Computed values

We ran DFT (PBE) on the Ta-Cu compound TaCu (space group R-3m) and found that its volumetric mass density is 12.92 g/cc, its mean nearest-neighbour distance is 2.799 angstrom, its unit-cell edge length a is 2.799 angstrom, its cell parameter along the c axis is 13.89 angstrom and its shortest interatomic distance involving Cu is 2.799 angstrom.

We ran DFT (PBEsol) on Sr2WO5 (space group C2/m) and found that its volumetric mass density is 5.313 g/cc, its mean nearest-neighbour distance is 1.990 angstrom, its unit-cell edge length a is 12.70 angstrom, its unit cell dimension b is 6.077 angstrom, its cell parameter along the c axis is 7.471 angstrom and its lattice angle β of the conventional cell is 107.8 °.

When Al2NP (space group Amm2) is calculated with PBE+D3(BJ), the volumetric mass density is 2.889 g/cc, the mean nearest-neighbour distance is 1.961 angstrom, the cell parameter along the c axis is 5.810 angstrom and the mean radius of the first coordination shell around the aluminum site is 1.900 angstrom.

We ran r2SCAN meta-GGA on defect chalcopyrite CdIn2Se4 and found that its volumetric mass density is 5.309 g/cc, its mean nearest-neighbour distance is 2.616 angstrom, its unit-cell edge length a is 5.942 angstrom, its cell parameter along the c axis is 11.65 angstrom and its ⟨dNN⟩ (Se site, 3-fold coordination) is 2.628 angstrom. Experiment gives it a density of 5.54 g/cm³ (β) and a = 5.81 Å (β, 300 K).

When CHfSiO6 (space group P1) is calculated with DFT (PBEsol), the volumetric mass density is 4.900 g/cc, the mean nearest-neighbour distance is 1.523 angstrom, the unit-cell edge length a is 4.321 angstrom, the unit cell dimension b is 5.047 angstrom, the cell parameter along the c axis is 5.274 angstrom and the ⟨dNN⟩ (C site, 4-fold coordination) is 1.397 angstrom.

When CsRbAg2F6 (cesium rubidium silver fluoride) (space group P4/mmm) (P4/mmm configuration, 67% heteroatomic pairs) is calculated with r2SCAN meta-GGA (remark: doubtful: the cells may differ in a second way, such as a distortion that only some of them made, so their differences needn't come from the stated change), the volumetric mass density is 5.409 g/cc and the mean nearest-neighbour distance is 2.369 angstrom.

When IrPt2Ni2Si4 (iridium platinum nickel silicide) (space group P3m1) is calculated with DFT (PBE), the volumetric mass density is 9.888 g/cc, the mean nearest-neighbour distance is 2.369 angstrom, the unit-cell edge length a is 3.975 angstrom, the cell parameter along the c axis is 9.966 angstrom and the ⟨dNN⟩ (Ir site, 8-fold coordination) is 2.559 angstrom.

When AlScFe2O6 (aluminum scandium iron oxide) (space group R3) is calculated with DFT (PBEsol), the volumetric mass density is 4.688 g/cc, the mean nearest-neighbour distance is 1.925 angstrom, the unit-cell edge length a is 5.014 angstrom, the cell parameter along the c axis is 13.65 angstrom and the ⟨dNN⟩ (Sc site, 6-fold coordination) is 2.103 angstrom.

When Mn3IrN (manganese iridium nitride) (space group Pm-3m) (-0.5% (001) biaxial strain) is calculated with DFT (PBEsol) (remark: doubtful), the volumetric mass density is 12.12 g/cc, the mean nearest-neighbour distance is 2.003 angstrom, the smallest first-neighbour distance of manganese is 1.847 angstrom, the longest Mn bond length in the first coordination shell is 1.862 angstrom and the lattice strain Δd/d0 of the (001) planes is 0.294 %.

When Hf3WSi8 (hafnium tungsten silicide) (space group Amm2) is calculated with r2SCAN meta-GGA, the volumetric mass density is 8.358 g/cc, the mean nearest-neighbour distance is 2.533 angstrom, the unit-cell edge length a is 7.197 angstrom, the unit cell dimension b is 3.623 angstrom, the cell parameter along the c axis is 14.38 angstrom and the ⟨dNN⟩ (Hf site, 10-fold coordination) is 2.764 angstrom.

When Sc2ZnSnO6 (scandium zinc tin oxide) (space group P-6m2) is calculated with DFT (PBEsol), the volumetric mass density is 5.132 g/cc, the mean nearest-neighbour distance is 2.009 angstrom, the unit-cell edge length a is 3.482 angstrom, the cell parameter along the c axis is 11.40 angstrom and the ⟨dNN⟩ (Sn site, 2-fold coordination) is 1.960 angstrom.

When PbSiC2 (space group R3m) is calculated with DFT (PBEsol), the volumetric mass density is 7.701 g/cc, the mean nearest-neighbour distance is 1.969 angstrom, the unit-cell edge length a is 3.388 angstrom, the cell parameter along the c axis is 16.87 angstrom and the ⟨dNN⟩ (Pb site, 4-fold coordination) is 2.206 angstrom.

When Mn2Fe5Co (space group Amm2) is calculated with DFT (PBEsol), the volumetric mass density is 8.616 g/cc, the mean nearest-neighbour distance is 2.400 angstrom, the unit-cell edge length a is 3.924 angstrom, the unit cell dimension b is 5.603 angstrom, the cell parameter along the c axis is 7.855 angstrom and the ⟨dNN⟩ (Co site, 14-fold coordination) is 2.575 angstrom.

We ran DFT (PBEsol) on Fe3NiB4 (iron nickel boride) (space group Pm) and found that its volumetric mass density is 7.258 g/cc, its mean nearest-neighbour distance is 1.948 angstrom, its unit-cell edge length a is 3.952 angstrom, its unit cell dimension b is 2.948 angstrom, its cell parameter along the c axis is 5.293 angstrom and its lattice angle β of the conventional cell is 90.68 °.

We ran DFT (PBEsol) on TiVO4 (titanium vanadium oxide) (space group I-4m2) (Pmn2₁ symmetry before optimization) and found that its volumetric mass density is 4.124 g/cc, its mean nearest-neighbour distance is 1.908 angstrom, its unit-cell edge length a is 3.739 angstrom, its cell parameter along the c axis is 9.380 angstrom and its shortest interatomic distance involving V is 1.900 angstrom.

When AlB5P6 (space group Amm2) is calculated with PBE+D3(BJ), the volumetric mass density is 2.263 g/cc, the mean nearest-neighbour distance is 1.882 angstrom, the unit-cell edge length a is 6.826 angstrom, the unit cell dimension b is 3.279 angstrom, the cell parameter along the c axis is 17.50 angstrom and the mean radius of the first coordination shell around the phosphorus site is 1.879 angstrom.